First-principles data

Within rev-vdW-DF2, intragranular diffusion of O in bulk Cu (remark: the same calculation in r2SCAN missed its lab check) is found to have an activation energy including any defect formation of 0.51 eV.
intragranular diffusion of Ir in bulk Rh was studied in RPBE (remark: the same calculation in r2SCAN missed its lab check), where its activation energy including any defect formation equals 3.79 eV.
W diffusing along a symmetric Σ5 (310)[001] tilt boundary in BCC molybdenum was studied in DFT-r2SCAN (remark: this method missed its lab check), where its activation energy including any defect formation (along [001]) equals 3.13 eV, its activation energy including any defect formation (along [1-30]) equals 3.53 eV, its activation energy in the easiest direction minus the bulk's equals -1.58 eV and its activation energy in the easiest direction minus the bulk's, plus the segregation energy equals -1.58 eV.
grain-boundary diffusion of Si along the (11-22)[1-100] symmetric tilt boundary of hcp Ru was studied in RPBE (remark: the same calculation in r2SCAN missed its lab check), where its activation energy including any defect formation (along [1-100]) equals 3.49 eV, its activation energy including any defect formation (along [11-2-3]) equals 3.30 eV, its activation energy in the easiest direction minus the bulk's equals -0.72 eV and its activation energy in the easiest direction minus the bulk's, plus the segregation energy equals -1.04 eV.
Within DFT-r2SCAN, Au diffusion in bulk fcc Ir (remark: this method missed its lab check) is found to have an activation energy including any defect formation of 3.96 eV.
intragranular diffusion of Si in bulk W was studied in DFT-PBEsol (remark: the same calculation in r2SCAN missed its lab check), where its activation energy including any defect formation equals 4.98 eV.
Ti diffusion along the coincidence interface of Cu(111) with Ti-terminated TiN(111) (lattices matched 4:3 by surface cells, in-plane rotation 30°, TiN lattice strained to fit by -2.4% and -2.4%) was studied in DFT-PBEsol (remark: the same calculation in r2SCAN missed its lab check; an idealized interface; may depend on the cell's width), where its activation energy including any defect formation (along [-101]) equals 1.73 eV, its activation energy including any defect formation (along [1-21]) equals 1.73 eV, its activation energy in the easiest direction minus the bulk's equals -0.25 eV and its activation energy in the easiest direction minus the bulk's, plus the segregation energy equals -0.38 eV.